DFT results

Calculations on AgHgInSe3 in Cm with PET-OMat-S (machine-learned potential) yield a modulus of rigidity (Hill average) of 13.67 GPa, a Young's modulus (Voigt–Reuss–Hill average) of 37.05 GPa, a Poisson's ratio (Voigt–Reuss–Hill average) of 0.355, a longitudinal acoustic velocity (polycrystalline average) of 3.143 km/s, a polycrystalline transverse sound velocity of 1.489 km/s and a Debye temperature (elastic) of 161.2 K. With SevenNet-l3i5+D3(BJ) (machine-learned potential), we obtain for CsRbAs2F8 in C2, monoclinic a modulus of rigidity (Hill average) of 5.48 GPa, a Young's modulus (Voigt–Reuss–Hill average) of 14.58 GPa, a highest phonon frequency at q = 0 for the cell used in the calculation of 585.7 cm-1, an E_mix (ref. CsAsF4 and RbAsF4, both C2) of 0.212 meV/atom, a Poisson's ratio (Voigt–Reuss–Hill average) of 0.332 and a longitudinal acoustic velocity (polycrystalline average) of 2.470 km/s. With PET-OMat-S (machine-learned potential), we obtain for PdCuO2 in R-3m, rhombohedral a modulus of rigidity (Hill average) of 39.50 GPa, a Young's modulus (Voigt–Reuss–Hill average) of 109.0 GPa, a C11 of 168.2 GPa, a C12 of 111.9 GPa, a C13 of 118.1 GPa and a C33 of 448.4 GPa. With rVV10, we obtain for Pb4AtI7 in Cm a modulus of rigidity (Hill average) of 7.11 GPa, a Young's modulus (Voigt–Reuss–Hill average) of 18.67 GPa, a highest phonon frequency at q = 0 for the cell used in the calculation of 120.0 cm-1, an E_mix (ref. PbAt2 and PbI2, both P63mc) of 0.306 meV/atom, a Poisson's ratio (Voigt–Reuss–Hill average) of 0.314 and a hole conductivity effective mass (directional harmonic mean) of 0.604 m_0.